DFT results

Q: What does r2SCAN give for La2 Mg1 O6 Sn1 [#148]?
A: The density ρ is 6.661 g/cm^3, the avg. NN distance rNN is 2.121 Å, the cell length a is 5.707 Å, the unit cell dimension c is 13.71 Å and the mean distance d_avg of the 6 nearest atoms from the Sn site is 2.056 Å.

Task: estimate the TM result for As2 Bi3 Ca3 P1 S3 [#8].
Answer: theoretical direct band gap 1.192 eV